{"compound": "F6InNi", "space_group": "R-3", "system": "(10-10) surface, 5.8 Å thick layer", "method": "DFT (PBEsol)", "EA [eV]": 8.43}
{"compound": "GaMn3", "space_group": "P63/mmc", "system": "(10-10) surface, 13.2 Å thick layer", "method": "HSE12s", "remark": "not the ground state", "calculated VBM–CBM gap [eV]": 0.00, "experimental value": "bulk GaMn3 (tetragonal DO22, I4/mmm): band gap = 0 eV (a metal, no gap)"}
{"compound": "Hg2Se2Te3Zn3", "space_group": "Cm", "method": "AM05", "remark": "doubtful: it includes the strain energy of another functional's geometry", "heat of formation [eV atom⁻¹]": -0.31}
{"compound": "Ga2LaPd5Y", "space_group": "P4/mmm", "system": "substitutional Pb on the Ga site (Pb_Ga), 1 out of 8", "method": "DFT (r2SCAN)", "lattice parameter a [Å]": 4.295, "lattice constant c [Å]": 9.215, "average bond length at the dopant site (5 nearest neighbors) [Å]": 2.690, "volume change per atom [%]": 1.977}
{"compound": "AlIn5P4Sb2", "space_group": "Pmm2", "system": "neutral Al antisite on the Sb site (Al_Sb), vs. pure elements, 24 atoms/cell", "method": "hybrid DFT (HSE06)", "remark": "doubtful: it includes the strain energy of another functional's geometry", "formation energy [eV]": 2.29}
{"compound": "Cu3Ga2Y", "space_group": "P63/mmc", "method": "DFT (PBEsol)", "bulk modulus K [GPa]": 107}
{"compound": "GeO4Si", "space_group": "Cmmm", "system": "(010) surface, 9.2 Å thick layer", "method": "DFT (PBEsol)", "surface energy [J/m^2]": 1.24}
{"compound": "α-copper(II) orthovanadate", "space_group": "P-1", "system": "substitutional Mn on the Cu site (Mn_Cu) (4-fold site), 1 out of 6", "method": "r²SCAN+rVV10", "remark": "doubtful: it includes the strain energy of another functional's geometry", "substitution energy E_sub [eV]": -2.71}
{"compound": "Se3TeZn4", "space_group": "Pmm2", "system": "neutral Te vacancy (V_Te), 32 atoms/cell", "method": "r²SCAN+D3(BJ)", "mean outward displacement of first-shell atoms from the defect site [Å]": -0.175, "maximum host-atom displacement [Å]": 0.408}
{"compound": "BaMg2TeS2", "space_group": "Immm", "method": "rVV10+SOC", "remark": "doubtful: it includes the strain energy of another functional's geometry", "energy of mixing ΔE_mix (reference states: BaMg2S3 and BaMg2Te3, both in space group Immm) [meV/atom]": 12.78}
{"compound": "In4N2AsSb", "space_group": "Pmm2", "system": "S substituting for As, 1 in 4", "method": "MACE-MPA-0 (machine-learned potential)", "substitution energy E_sub [eV]": -0.71}
{"compound": "BrHK2O", "space_group": "P21/m", "system": "(100) surface, 19.0 Å thick layer", "method": "PBEsol+D3", "calculated VBM–CBM gap [eV]": 3.35}
{"compound": "B2Cr5Ge", "space_group": "I4/mcm", "system": "neutral B vacancy (V_B), 32 atoms/cell", "method": "MS-B86bl", "N(E) within ~0.4 eV of EF [states/eV per atom]": 0.936}
{"compound": "CaMg3", "space_group": "P63/mmc", "system": "(10-11) surface, 7.9 Å thick layer", "method": "DFT (r2SCAN)", "WF [eV]": 3.48}
{"compound": "CdO5Zn4", "space_group": "I-4m2", "system": "substitutional Hg on the Zn site (Hg_Zn) (site 1 of 2), 1 out of 20", "method": "hybrid DFT (HSE06)", "remark": "doubtful: it includes the strain energy of another functional's geometry", "substitution energy E_sub [eV]": 3.03}
{"compound": "CoFe5Mn2", "space_group": "I4mm", "system": "(100) surface, 7.9 Å thick layer", "method": "hybrid DFT (HSE06)", "remark": "doubtful: it includes the strain energy of another functional's geometry", "surface energy [J/m^2]": 1.73}